Computed values

Within r2SCAN with spin–orbit coupling, monoclinic Sr6SbAs2P in P21/c, #14 is found to have a valence spin splitting of 0.00 meV, a valence spin splitting coefficient α of 0.00 eV Å, a conduction spin splitting of 0.00 meV and a conduction spin splitting coefficient α of 0.00 eV Å.

Within r²SCAN, hexagonal Ag4Mg6Y in P-6m2, #187 is found to have a shear modulus of 17.7 GPa, a Young's modulus of 48.2 GPa, a Poisson ratio of 0.36, a density of 4.82 g/cm³, a hydrostatic bulk modulus of 59.0 GPa and a universal anisotropy index of 1.1.

Within r²SCAN, Na3MnCr3S8 in R-3m is found to have a nearest neighbours (Mn–S) of 2.38 Å, a nearest neighbours (Cr–S) of 2.42 Å and a nearest neighbours (Na–S) of 2.83 Å.

orthorhombic ordered TaW0.5Mo1.5 in Cmmm, #65 was studied in r²SCAN, where its permittivity at 633 nm (ε1) equals -2.8 and its permittivity at 633 nm (ε2) equals 20.

Within r²SCAN, orthorhombic Sn5Sc3 in Fddd, #70 is found to have a colour CIELAB (L*) of 79, a colour CIELAB (a*) of 0.00, a colour CIELAB (b*) of 2 and a colour CIELAB (C*) of 2.

monoclinic C14H14CdN2O5S2 in C2/c, #15 was studied in r2SCAN+rVV10, where its bulk modulus equals 19 GPa.

Within r²SCAN, hexagonal GaV4AsN2 in P-6m2, #187 is found to have a resistivity times mean free path along worst axis of 29.3 ×10⁻¹⁶ Ω m² and a spin polarisation of current of -10 %.

monoclinic Au5Mn2 in C2/m, #12 was studied in r²SCAN, where its bulk modulus equals 137 GPa.

orthorhombic GaCaGe in Pnma, #62 was studied in r²SCAN, where its formation energy equals -0.5 eV/atom.

BaAgScTe3 in Cmcm was studied in HSE06, where its calculated band gap equals 1.1 eV.

Within r²SCAN, trigonal GaBaGeH in P3m1, #156 is found to have a field gradient Vzz (Ba) of 4.01 ×10²¹ V/m², a field gradient's asymmetry (Ba) of 0.00, a quadrupole coupling size (Ba) of 22.9 MHz, a highest NQR line (Ba) of 11.4 MHz, a field gradient Vzz (Ga) of 2.81 ×10²¹ V/m² and a field gradient's asymmetry (Ga) of 0.00.

YCo2P2 in P4/nmm was studied in r²SCAN, where its formation energy equals -1.0 eV/atom.

tetragonal Al2Cu2Ba in I4/mmm, #139 was studied in r²SCAN, where its field gradient Vzz (Ba) equals -4.07 ×10²¹ V/m², its field gradient's asymmetry (Ba) equals 0.00, its quadrupole coupling size (Ba) equals 23.2 MHz, its highest NQR line (Ba) equals 11.6 MHz, its field gradient Vzz (Cu) equals 1.37 ×10²¹ V/m² and its field gradient's asymmetry (Cu) equals 0.00.

tetragonal Zn4AgPt3Ba2 in P-4m2, #115 was studied in r²SCAN, where its formation energy equals -0.6 eV/atom.

monoclinic Mo3TlO8 in C2/m, #12 was studied in r2SCAN+U, where its distance to the next valence band of its spin equals 0.10 eV.

MoFe3Pt12 in P4/mmm was studied in HSE06, where its calculated band gap equals 0.0 eV.